Formula & System & Functional & Remark & Activation energy (E$_a$) relative to the adsorbed reactant state [eV] \\
\hline
the reaction MoH2Cp2* → MoHCp2* + H* on Mo(110) precovered with 1.1 (Cp) per nm² & 1.75 nm² cell & optB88-vdW//rev-vdW-DF2 & the same calculation in rev-vdW-DF2 missed its lab check on clean surfaces' barriers; an adsorbate's ring lies on the surface, and has nearly left its metal; it may split as it lands & 0.14 \\